First-principles data

Calculations on Al1 Cd7 (Fm-3m) with PBEsol+D3(BJ)-ATM (remark: doubtful) yield a DOS within ~0.2 eV of EF of 0.326 states/eV per atom. With vdW-DF-C09, we obtain for Cu2NiSn (P4/nmm) (remark: doubtful: it relaxed to a cell whose proportions differ from the given one's by over 8%) a DOS within ~0.2 eV of EF of 0.421 states/eV per atom. With hybrid DFT (HSE06), we obtain for Au3 Ca2 Ga1 (R-3m) (in the unit cell of Ca2Pd3Ga) a DOS within ~0.2 eV of EF of 0.334 states/eV per atom, a GH of 36.75 GPa, a Young's modulus E in the Hill approximation of 100.1 GPa, an elastic stiffness coefficient c11 of 164.5 GPa, an elastic stiffness coefficient c12 of 89.37 GPa and an elastic stiffness coefficient c13 of 96.29 GPa. Calculations on Fe4 Ni1 Pt1 (Cmmm) (-0.8% (001) biaxial strain) with DFT (r2SCAN) yield a DOS within ~0.2 eV of EF of 0.757 states/eV per atom, a spin polarization near the Fermi level of -63.77 % and a maximum site-projected spin moment of 2.916 μB. Calculations on WTe3 (Cmcm) (on the lattice of NbTe3) with DFT (LDA) yield a DOS within ~0.2 eV of EF of 0.479 states/eV per atom. Calculations on α-tin (strained +3% in shear between [001] and [110]) with WC yield a DOS within ~0.2 eV of EF of 0.077 states/eV per atom. With DFT (LDA), we obtain for TaVSSe3 (P3m1) a DOS within ~0.2 eV of EF of 0.659 states/eV per atom, a maximum site-projected spin moment of 0.039 μB and a spin polarization near the Fermi level of -4.37 %. With AM05, we obtain for Cu3 Ir1 Sc4 (P4/mmm) a DOS within ~0.2 eV of EF of 0.749 states/eV per atom.